First-principles data

Within PBEsol, Si: the Si(001) surface with 4 Cl and 2 Si added, structure 59091b is found to have an energy change from the start of -1.69 eV.